- amorphous HfO2 with 6.7 OH per nm², reaction HfCl4 → HfCl3* + Cl* at a full inhibitor layer of pinacolborane (bound by HBpin + H* → BC6H12O2* + H2; 3.3 per nm²), less one molecule per cell,, 1.19 nm² cell: optB88-vdW//r2SCAN+rVV10 (remark: not checked against measurements; one patch of a glass that a learned potential made; the top may be a constrained point on the way into the layer) transition-state energy (relative to the separated reactants) -0.66 eV, shift of the transition-state energy by the inhibitor (inhibited less uninhibited surface, each at its best site) 1.34 eV